Simulation summary

D0c AlPt3, substitutional Ge on the Pt site (GePt) (site 1 of 2), 4.17% Ge doping | DFT (PBEsol) | density of states within about 0.4 eV of the Fermi level 0.448 states/eV per atom
Zr2Ni3Sn2 (R3m), neutral Sn-on-Zr antisite (13-fold site), 28-atom cell | DFT (r2SCAN) | density of states within about 0.4 eV of the Fermi level 0.456 states/eV per atom
TiAl2 (P63/mmc), neutral Al vacancy (site 2 of 2), 36-atom cell | DFT (PBEsol) | density of states within about 0.4 eV of the Fermi level 0.645 states/eV per atom
Ti2N (P-3m1), neutral N vacancy, 27-atom cell | DFT (PBEsol) | density of states within about 0.4 eV of the Fermi level 0.838 states/eV per atom
MnYSi (#62) | hybrid DFT (HSE06) | density of states within about 0.4 eV of the Fermi level 0.508 states/eV per atom | largest spin moment on one atom 4.134 μB
Co9LaMg2 (#166), substitutional Fe on the Co site (FeCo) (6-fold site), 11.1% Fe doping | DFT (PBEsol) | density of states within about 0.4 eV of the Fermi level 1.173 states/eV per atom | spin polarisation near the Fermi level -57.20 % | net spin moment of the cell 13.17 μB | largest spin moment on one atom 2.303 μB
PdPt6CaSr2B2 (#12), substitutional Ag on the Pt site (AgPt), 1 in every 18 substituted | DFT (r2SCAN) | density of states within about 0.4 eV of the Fermi level 0.241 states/eV per atom
ZrFe (Pm-3m), neutral Fe-on-Zr antisite, 32-atom cell | DFT (r2SCAN) | density of states within about 0.4 eV of the Fermi level 0.951 states/eV per atom | spin polarisation near the Fermi level -39.56 % | net spin moment of the cell 16.75 μB | largest spin moment on one atom 2.919 μB
Sc6ZnIn (P4/mmm), neutral B interstitial, 32-atom cell | r²SCAN+SOC (remark: doubtful: the cell, or its vacuum, may be too small for this result) | density of states within about 0.4 eV of the Fermi level 1.089 states/eV per atom
WNb3CN3 (#156), substitutional O on the N site (ON) (site 1 of 3), 1 in every 12 substituted | DFT (r2SCAN) | density of states within about 0.4 eV of the Fermi level 0.093 states/eV per atom
Co2Np (#227) | DFT (PBEsol) (remark: doubtful) | density of states within about 0.4 eV of the Fermi level 2.040 states/eV per atom
Pt5RuTi2 (#55) | hybrid DFT (HSE06) | density of states within about 0.4 eV of the Fermi level 0.408 states/eV per atom
Ti2NbSiC4 (#156), substitutional N on the C site (NC) (next to 3 Si and 1 Ti), 1 in every 16 substituted | DFT (r2SCAN) | density of states within about 0.4 eV of the Fermi level 0.362 states/eV per atom
Ca2RuCoSn4 (Pm) | DFT (PBEsol) | density of states within about 0.4 eV of the Fermi level 0.568 states/eV per atom
Al3MnBa (#221), substitutional K on the Ba site (KBa), 1 in every 8 substituted | DFT (r2SCAN) | density of states within about 0.4 eV of the Fermi level 0.397 states/eV per atom
In3Pd4 (#148), substitutional Ag on the In site (AgIn), 1 in every 12 substituted | DFT (r2SCAN) | density of states within about 0.4 eV of the Fermi level 0.373 states/eV per atom